First-principles data

The (301) surface of NaZnBi (space group Pnma) was studied in r2SCAN+rVV10, where its surface energy equals 0.50 J/m2.
Within r2SCAN meta-GGA, Ni3Si2 (space group P21/m) is found to have a density of 6.87 g/cm³, a cohesive energy of 5.14 eV/atom and a states at Fermi level of 0.399 per eV per atom. Measurements on Ni3Si2 (orthorhombic, Cmc21) find a density of 6.75 g/cm³.